crystal	system	theory	remark	result
bare, siloxane-bridged (0001) surface of α-quartz SiO2	reaction SiH(NMe2)3 → SiH(NMe2)2* + NMe2* (dissociative adsorption), simulation box cross-sectional area: 1.44 nm2	rev-vdW-DF2//r2SCAN+rVV10	r2SCAN+rVV10 missed its lab check on barriers; another bond may react more easily; may be largely strain	barrier ΔE‡ to the back reaction 0.11 eV
amorphous HfO2 with 6.7 OH per nm², then modified (OH replaced by Br: 3.3 per nm²)	recoil ejection of Br from the surface, kick along the outward normal to the Br atom, which has 2 Br-Hf bonds to the surface and lies 2.00 Å below the highest atom, 1.19 nm² cell at 0 K	r2SCAN molecular dynamics	not checked against measurements; it probably comes clear as an ion, and the cost of making it neutral is counted; a learned potential made the glass	threshold recoil energy 6.19 eV; ratio of the recoil energy threshold to the removal energy with atoms held fixed 1.19